Calculated properties

HSE06 gives the (1 0 1) surface plane of tetragonal silver cadmium iodide Ag2CdI4 (space group I-42m) (slab thickness = 22.7 Å) a surface energy per unit area of 0.07 J m-2. HSE06 predicts that the (11-20) surface plane of hexagonal copper zinc arsenide CuZnAs (space group P63mc) (slab thickness = 6.2 Å) (remark: doubtful: it includes the strain energy of another functional's geometry) has a surface energy per unit area of 0.60 J m-2. PET-OMat-S (machine-learned potential) predicts that the (1 0 0) surface plane of tetragonal Ca-Hf-Ir compound CaHf2Ir2 (space group I4/mmm) (slab thickness = 8.8 Å) has a surface energy per unit area of 1.34 J m-2. PET-OMat-S (machine-learned potential) predicts that the (1 0 0) surface plane of B19 PdTi (slab thickness = 9.1 Å) has a surface energy per unit area of 1.59 J m-2.